damiaoite (PtIn$_{2}$), (111) surface plane, film thickness 14.7 Å by PET-OMAD-S (machine-learned potential) -> surface energy 0.83 J/m²
BaNiS$_{2}$(100) surface (space group P4/nmm), film thickness 6.5 Å by SevenNet-l3i5 (machine-learned potential) -> surface energy 0.46 J/m²
GaAlN$_{2}$(11$\bar{2}$0) surface (space group P3m1), film thickness 4.8 Å by SevenNet-l3i5 (machine-learned potential) -> surface energy 1.95 J/m²
K2MnF4 (space group I4/mmm), (001) surface, 19.7 Å film by rSCAN (remark: doubtful: it includes the strain energy of another functional's geometry) -> surface energy 0.25 J/m²
hexagonal perovskite CsMgCl$_{3}$(11$\bar{2}$0) surface, film thickness 14.9 Å by PET-OMAD-S (machine-learned potential) -> surface energy 0.15 J/m²
Zn$_{2}$SSe(10$\bar{1}$0) surface (space group P6$_{3}$mc), film thickness 10.1 Å by LDA (remark: doubtful: it includes the strain energy of another functional's geometry) -> surface energy 0.62 J/m²
NbPS (space group Immm), (001) surface, 6.0 Å film by MACE-MPA-0 (machine-learned potential) -> surface energy 1.51 J/m²
Cd$_{4}$ZnS$_{2}$Se$_{3}$(100) surface (space group Imm2), film thickness 6.2 Å by PET-OMAD-S (machine-learned potential) -> surface energy 0.40 J/m²
HfZr$_{5}$N$_{6}$(010) surface (space group C2/m), film thickness 14.5 Å by PBEsol -> surface energy 2.84 J/m²
MgZnSe$_{2}$(11$\bar{2}$0) surface (space group P3m1), film thickness 8.2 Å by PBEsol -> surface energy 0.39 J/m²
Cd2P3I (space group C2/c), (001) surface, 3.7 Å film by PBEsol -> surface energy 0.43 J/m²
α-Ga$_{2}$O$_{3}$(0001) surface (space group R$\bar{3}$c), film thickness 6.8 Å by MACE-MPA-0 (machine-learned potential) -> surface energy 0.90 J/m²
theta-Al$_{2}$O$_{3}$(100) surface, film thickness 17.2 Å by MACE-MPA-0 (machine-learned potential) -> surface energy 0.63 J/m² [measured: Al2O3 (phase not stated): mean surface energy 0.905 J/m² (face)]
Si-II(001) surface, film thickness 7.9 Å by r²SCAN (remark: doubtful: it includes the strain energy of another functional's geometry) -> surface energy 0.86 J/m² [measured: Si (Fd-3m): surface energy 1.24 J/m² (single crystal, solid-vapour)]
Zr$_{2}$TiN$_{3}$(110) surface (space group I4/mmm), film thickness 4.5 Å by PET-OMat-S (machine-learned potential) -> surface energy 1.18 J/m²
ZrMoTe$_{8}$(100) surface (space group P422), film thickness 6.5 Å by PET-OMAD-S (machine-learned potential) -> surface energy 0.20 J/m²